Calculations on LaGa3O6 [P21/c] (no spin) with r2SCAN+U yield a density of 6.51 g/cm³.
Calculations on Sr2Fe2O5 [Pbcm] with r2SCAN+U yield a density of 4.98 g/cm³ and an energy above competing phases of -18 meV/atom.
Calculations on Ni3BiN [P6_3/mmc] with r2SCAN+rVV10 yield a density of 10.27 g/cm³, an energy above competing phases of 343 meV/atom, a cohesive energy of 4.08 eV/atom and a states at Fermi level of 0.64 per eV per atom.
With r²SCAN, we obtain for VCu2Zn [Pmma] a density of 7.92 g/cm³, an energy above competing phases of 87 meV/atom, a cohesive energy of 3.46 eV/atom and a states at Fermi level of 0.42 per eV per atom.
Calculations on Lu4Co4Tl3Ga [Pmm2] with GGA-PBEsol yield a density of 11.83 g/cm³ and a states at Fermi level of 1.02 per eV per atom.
With r²SCAN, we obtain for YCo3Si [P4/nmm] a density of 6.71 g/cm³, an energy above competing phases of 14 meV/atom, a cohesive energy of 5.01 eV/atom and a states at Fermi level of 0.51 per eV per atom.
With r2SCAN+rVV10, we obtain for Y2Mn2Te5 [C2/m] a density of 5.19 g/cm³, an energy above competing phases of 45 meV/atom and a cohesive energy of 4.27 eV/atom.
With r2SCAN+rVV10, we obtain for GeIrF8 [P2_12_12] a density of 5.80 g/cm³, an energy above competing phases of 7 meV/atom and a cohesive energy of 3.95 eV/atom.
Calculations on HgGeMoBr6 [P-1] with r2SCAN+rVV10 yield a density of 5.26 g/cm³, an energy above competing phases of 37 meV/atom and a cohesive energy of 2.80 eV/atom.
With r2SCAN+rVV10, we obtain for CrZrSe3F [P-1] a density of 5.25 g/cm³, an energy above competing phases of 48 meV/atom, a cohesive energy of 4.86 eV/atom and a states at Fermi level of 0.06 per eV per atom.
Calculations on Mn3Ni [P63/mmc] with r²SCAN yield a density of 7.16 g/cm³, an energy above competing phases of 23 meV/atom, a cohesive energy of 3.71 eV/atom and a states at Fermi level of 0.43 per eV per atom.
With r2SCAN+D4, we obtain for TeSe2 [P3m1] a density of 5.69 g/cm³.